Simulation summary

dimerized Ge(100)-(2×1) slab with one Ge–SH and one Ge–H bond per dimer (all Ge–SH on the same side of the row), band of the Ge-S stretch of SH bonded to Ge (3 modes per cell) at the reacting site before the step S-H* + Hf(NMe2)4 → S-Hf(NMe2)3* + HNMe2, cell area 1.3 nm² | DFT-PBEsol | mean bond length ⟨r⟩ of the stretching bonds: 2.249 Å
Si<sub>3</sub>H<sub>8</sub>* dissociation into SiH<sub>3</sub>SiH<sub>2</sub>* + SiH<sub>3</sub>* on the silicon-terminated (210) surface of HfSi (b < c < a setting) | RPBE//rev-vdW-DF2 (remark: an adsorbate has partly split) | activation energy from the adsorbed reactant: 0.11 eV